Calculated properties

compound & symmetry & theory & remark & energy of mixing from SrZn2AsSb and SrZn2PSb in the P3m1 structure [meV/atom] \\
\hline
Sr₃Zn₆As₂PSb₃ & P31m, no. 157 & PBE+D3(BJ) & doubtful: it includes the strain energy of another functional's geometry & -0.400 \\